DFT results

Compound & System & Functional & Remark & Energetically favored charge state with the Fermi level at the top of the valence band of amorphous InGa3Zn2O8 [e] & Stable defect charge for the Fermi level at the bottom of the conduction band of amorphous InGa3Zn2O8 [e] \\
\hline
In substituting for Hf near the a-HfO2/a-InGa3Zn2O8 interface & 5-coordinated site (all O) in amorphous HfO2, 1.5 Å away from interface 1 & TASK & one site in one model; shallow levels aren't counted & 0.00 & -1 \\
N substituting for O near the a-Al2O3/a-InGa3Zn2O8 interface & 0.2 Å into the a-InGa3Zn2O8 from interface 1 & TASK & one site in one model; shallow levels aren't counted; a nearby site is lower; a lower state of another sort isn't counted; includes a wider rearrangement of the stack & 4 & -1 \\